First-principles data

| compound | system | method | shortest Au-Au distance within the cluster [Å] | shortest distance to a surface Te atom [Å] | net Bader charge on the cluster [e] | net Hirshfeld spin moment on the cluster [μB] | adhesion energy against the free cluster frozen in this shape (positive if bound) [eV] |
|---|---|---|---|---|---|---|---|
| a 4-atom Au cluster on monolayer MoTe2 | lowest heaped or upright form | r²SCAN+rVV10 | 2.52 | 2.53 | -0.52 | 0.0 | 2.98 |